Computed values

Ba$_{2}$CrO$_{4}$ in P2$_{1}$/c, monoclinic
functional: r2SCAN+U
dE_g/dP: -31.0 meV/GPa
calculated ∂E$_{g}$/∂(ln V): 1.93 eV
calculated hydrostatic deformation potential of the lowest direct gap (dE/d ln V): 1.67 eV
logarithmic derivative of the magnetic moment with respect to volume: 0.07
hydrostatic bulk modulus: 62.2 GPa

PuAl$_{2}$Si$_{2}$ in Imma, orthorhombic
functional: r2SCAN
smallest silicon–silicon separation d$_{min}$: 2.42 Å
shortest Al–Si bond length: 2.65 Å
shortest Pu–Si bond length: 2.93 Å